Simulation summary

## AlN(0001), with three F for every four top Al atoms, after replacing 4.0 N per nm² by 3 F each, in-plane supercell area: 1.00 nm2
r2SCAN+rVV10 results
remark: a rebuilt layer, which a real surface needn't reach; from a provisional projection; the polar slab has an unscreened field
mean ICOHP per F-Al bond, added F with 2 Al neighbors: -4.79 eV
avg. F-Al bond order from ICOBI, added F on 2 Al: 0.36